m-HfO2(-111) (clean), reaction Ta(NMe2)5 → Ta(NMe2)4* + NMe2* (dissociative adsorption), 1.31 nm² surface cell by rev-vdW-DF2//r²SCAN+rVV10 (remark: r2SCAN+rVV10 missed its lab check on barriers; a higher saddle may lie on the way; a lower path may exist) => activation barrier relative to the adsorbed state 1.37 eV, apparent barrier referenced to separated reactants -0.30 eV, reverse barrier height Eb,rev 1.34 eV, overall reaction barrier, maximum energy rise from any state to a subsequent state 1.37 eV
dissociation of adsorbed AlBr2I into AlBr2* and I* on Al-terminated ZrAl3(110) (D0₂₃ structure) by RPBE//rev-vdW-DF2 (remark: this method puts whole depositions too far uphill) => reaction energy relative to isolated adsorbed species, without coadsorbate interactions -0.26 eV
platinum dialuminide (space group Fm-3m), vacancy-mediated migration of Fe, Al-site species + V_Al pair, chemical-potential range cut off by elemental precipitation or spontaneous vacancies, stability against other compounds not imposed by optB86b-vdW on r²SCAN geometries (remark: the same calculation in r2SCAN missed its lab check; diffusion in real samples may be far faster) => activation energy of diffusion with equilibrium vacancies, Pt-rich 1.91 eV, activation energy of diffusion with equilibrium vacancies, Al-rich 3.24 eV
O vacancy near the interface of SiO2 on the polar faces of GaN, 6.1 Å into the amorphous SiO2 from interface 1, the Ga face, (0001), of GaN against SiO2, total charge 0, reaction: Si-Si + a free H atom → Si• + H-Si, or a bridge of H by r²SCAN+rVV10 (remark: one path at one site in one model; the start was held apart, and is no minimum; not checked against measurements) => IS energy w.r.t. neutral site + H atom at infinite separation -0.17 eV
single SiSe sheet adopting the SnS crystal structure, undistorted form, lattice and atoms fully relaxed by r²SCAN+rVV10 (remark: not checked against measurements; the gap closes away from the polar form, so it's sensitive to the k-mesh; the gap closes, so it's sensitive to the k-mesh) => total energy minus that of the polar form 269.16 meV per 4-atom cell
Ti-O hydrolysis step in acidic wet etching of TiO2 (modeled by the Ti(OH)3-OTi(OH)3 cluster) with aqueous H3O⁺, microsolvated by 6 additional H2O, c(etchant) = 1 mol/L, bond hydrolysis by ωB97M-V/C-PCM//B3LYP-D4 (remark: this method missed its lab check; includes the metal's uptake of water; the metal may hold too few waters; forms with a further bridge, which can be much lower, were left out) => G(reactant complex) − G(separated reactants) at 25 °C -49.4 kJ/mol, Gibbs energy of activation Δ‡G from separated reactants (titanium–oxygen bond cleavage, T = 25 °C) 5.7 kJ/mol, relative Gibbs energy of the post-reaction complex (25 °C, separated reactants as zero) -12.4 kJ/mol
•N≡Ga3 dangling bond with an added H, near the interface of HfO2 on GaN(0001), interface 2 (HfO2 on N-polar GaN(000-1)), 1.3 Å into the GaN by HISS (remark: one site in one model; a lower structure may be missing; not checked against measurements) => defect passivation energy with a reservoir of H2 molecules and a mid-gap Fermi level in GaN (negative for an exothermic reaction) -2.36 eV
HfH(NH2)Cl* → HfHCl* + NH2* on Hf/N-terminated HfN(100) by harmonic transition-state theory on RPBE//rev-vdW-DF2 => log10 of the rate constant of the forward reaction in s⁻¹ at 200 °C 0.5, log10 of the rate constant of the forward reaction in s⁻¹ at 300 °C 2.7, log10 of the rate constant of the forward reaction in s⁻¹ at 400 °C 4.2, log₁₀(k_−1/s⁻¹), reverse step, per site with θ = 1 for each reacting adsorbate, T = 300 °C 9.8
4H-SiC(000-1) with bilayer-height steps and H termination away from the reaction site, reaction SiH2Cl* + H* → SiH2* + HCl(g) (elimination from an adsorbed fragment; the group's Cl leaves with the other site's H, and its Si atom bonds to that site) at an atom of a step's edge and a top atom bonded to it (Si-SiH2Cl and C-H), 2.62 nm² surface cell by r²SCAN+rVV10 (remark: not checked against measurements) => forward activation energy 2.85 eV, reverse barrier from the adsorbed products 0.15 eV, ΔE‡_overall, largest rise from any state to a subsequent one, desorption step included 3.01 eV
pristine Cu(100) slab, band of the Cu-O stretch of O bonded to Cu and Mo (one mode per cell) at the reacting site after the step MoO2Cl2 → MoO2Cl* + Cl*, cell area 1.0 nm² by r²SCAN+rVV10 (remark: not checked against measurements; the product may have lower forms) => IR intensity per cell with the field normal to the surface 0.8 km/mol
CdTe (space group F-43m) doped with 9.0×10²⁰ cm⁻³ Al occupying 6.25% of the Cd sublattice, ordered neutral dopants, r2SCAN+rVV10 lattice parameters of the pristine host, spin-orbit coupling neglected by LAK on r²SCAN geometries (remark: not checked against measurements; the sampled k-points may miss some valleys) => EF − EC 1.053 eV
adatom-reconstructed clean Si(111)-2×2, reaction Si3H8(g) → Si3H7* + H* (dissociative adsorption; Si3H7 goes to the Si rest atom and H to the Si adatom) at an adatom and the nearest rest atom (bare Si and bare Si), 1.54 nm² surface cell by RPBE//r²SCAN+rVV10 (remark: not checked against measurements) => adsorption energy before reaction (negative if bound) 0.25 eV, overall reaction energy, from the separated reactants to the product -1.18 eV
amorphous indium gallium zinc oxide with an atomic ratio of In:Ga:Zn = 1:1:4, Ga atom (bonded to 4 O; 3.00 Å from the defect) at interstitial H (charge -1; as H on metal; nearest metals Zn at 1.6 Å, Ga at 2.2 Å, Ga at 2.6 Å, Ga at 3.0 Å and Zn at 3.1 Å) by HSE06 on r²SCAN geometries (remark: such values missed their lab check; a learned potential made the glass; usually not the lowest form at this charge; includes a lasting rearrangement of the glass) => ⁷¹Ga quadrupolar coupling constant C_Q -22.1 MHz
gaseous CHF=CH, name: 2-fluorovinyl radical by G0W0@ωB97X-D3(BJ)//ωB97X-D3(BJ) (remark: not checked against measurements) => binding energy of occupied level 1 counted down from the HOMO, degenerate levels counted once 10.8 eV, binding energy of occupied level 2 counted down from the HOMO, degenerate levels counted once 11.1 eV, binding energy of occupied level 3 counted down from the HOMO, degenerate levels counted once 14.4 eV, binding energy of occupied level 4 counted down from the HOMO, degenerate levels counted once 16.5 eV, binding energy of occupied level 5 counted down from the HOMO, degenerate levels counted once 17.3 eV, binding energy of occupied level 6 counted down from the HOMO, degenerate levels counted once 17.7 eV
zinc blende gallium monoarsenide (space group F-43m), complex formed by Mg on the Ga site and O on the As site, ground-state structure at each charge state q by HSE06 hybrid DFT => ΔEf (q = -1, EF = E_VBM) at a hydrostatic volume change ΔV/V0 = -1.5% -92 meV, change in defect formation energy at -2% biaxial strain in the (001) plane, most favorable orientation, charge state -1, Fermi level at the VBM -364 meV, formation enthalpy change of the defect in charge state -1 with uniaxial loading along [110] to -1% strain, preferred orientation, Fermi energy at the valence-band edge -148 meV, formation enthalpy change of the defect in charge state -1 with uniaxial loading along [110] to +1% strain, preferred orientation, Fermi energy at the valence-band edge -56 meV
gas-phase reaction HfCl3F + HCl → HfCl4 + HF by transition-state theory with Eckart tunneling on PW6B95-D3(BJ)//ωB97X-D3(BJ) (remark: the same calculation in ωB97M-V missed its lab check on rates) => log10 of the high-pressure-limit rate constant (cm³ molecule⁻¹ s⁻¹) at 100 °C -16.9, log10 of the high-pressure-limit rate constant (cm³ molecule⁻¹ s⁻¹) at 200 °C -16.1, log10 of the high-pressure-limit rate constant (cm³ molecule⁻¹ s⁻¹) at 300 °C -15.6, log10 of the high-pressure-limit rate constant (cm³ molecule⁻¹ s⁻¹) at 400 °C -15.2
tetragonal PbTiO3 (space group P4mm), interstitial Ru by HSE06 hybrid DFT (remark: a lower state may be missing; this method missed its lab check on levels) => ZPL energy for electron capture by the +2 charge state 1.74 eV, dFC (electron capture, initial charge state +2) 0.55 eV, mean phonon energy ħω for electron capture at q = +2 48 meV, lower-bound estimate of the Huang–Rhys parameter S for electron trapping in charge state +2 11.6, classical barrier for nonradiative electron capture in the +2 charge state 0.64 eV, emission peak energy for radiative electron capture in charge state +2 1.19 eV
gas-phase reaction SiH2I2 + HN(CH3)2 → SiHI2N(CH3)2 + H2 by ωB97X-D3(BJ) => ΔSr(T = 298 K, P = 1 bar) -41.9 J/(mol K), vibrational zero-point term in ΔrH -19.5 kJ/mol
Ir(MeCp)(cod) adsorbed on Ir(211) precovered with 7.7 CO per nm², 1.82 nm² cell, cod: 1,5-cyclooctadiene by optB88-vdW//rev-vdW-DF2 (remark: the same calculation in rev-vdW-DF2 missed its lab check on clean surfaces) => Ead (negative = bound) -1.41 eV
reaction Si3H8* + Cl* → SiH3SiH2SiH2* + HCl* on Si-terminated MnP-type RhSi(011) (axes b < a < c) precovered with 7.6 Cl per nm², surface cell area 1.58 nm² by r²SCAN+rVV10//rev-vdW-DF2 (remark: the same calculation in rev-vdW-DF2 missed its lab check on clean surfaces' barriers; an adsorbed state may be short-lived; the layer rearranges into a higher form than its reference, and a lower one may exist) => activation energy relative to the separately adsorbed reactants 1.03 eV
vitreous La2O3, reaction La-O + H2O → La-OH + H-O of one molecule with one La-O bond, at one 2.45 Å bond chosen for a low-lying TS, where the attacked La has 6 O neighbors and the leaving O has 4 La, at 91°, 102° and 152° to the bond by r²SCAN+rVV10 (remark: a learned potential made the glass; other bonds change too) => ZPE correction to the energy of the reactant complex (relative to the isolated molecule and pristine glass) 0.07 eV
gas-phase abstraction MoHCp(CO)3 + NH2 → MoCp(CO)3 + NH3 by ωB97M-V//ωB97X-D3(BJ) (remark: this method missed its lab check on transition metals' reaction enthalpies) => molar reaction enthalpy ΔrH at T = 298 K -163.0 kJ/mol, ΔG_rxn (100 °C, 1 bar) -167.7 kJ/mol, ΔG_rxn (200 °C, 1 bar) -168.5 kJ/mol, ΔG_rxn (300 °C, 1 bar) -169.1 kJ/mol, ΔG_rxn (400 °C, 1 bar) -169.6 kJ/mol
OH-terminated α-cristobalite SiO2(101) with 4.9 single Si-OH groups per nm², band of the Si-O stretch of OH bonded to Si (mixed with the bend of OH bonded to Si; motion of the slab's own bonds; the lower in wavenumber of 2 such; 2 modes per cell) at the reacting site before the step O-SiMe3* + SiH(NMe2)3 → O-SiH(NMe2)2* + SiMe3(NMe2) (earlier: SiMe3(NMe2) binds at O-H and loses NMe2 as HNMe2), cell area 1.6 nm² by r²SCAN+rVV10 (remark: not checked against measurements) => IR intensity per cell with the field normal to the surface 200 km/mol
thermal ALD of Ru on Ru(10-11) from Ru(dmbd)(CO)3, then H2, doses: 10 Pa for 2 s then 100 Pa for 10 s, with 5 s purges, dmbd: 2,3-dimethylbutadiene by a mean-field microkinetic model on r²SCAN+rVV10//rev-vdW-DF2 (worse than guessing on published processes) (remark: this model missed its lab check; the precursor already loosens a ligand as it lands; the model has no sink for the precursor's carbon, so any that stays limits growth; no growth of Ru, with solid C favoured; that may be false, as this functional puts deposition too far uphill) => net Ru atom uptake per ALD cycle at 100 °C 0.00 atoms/nm²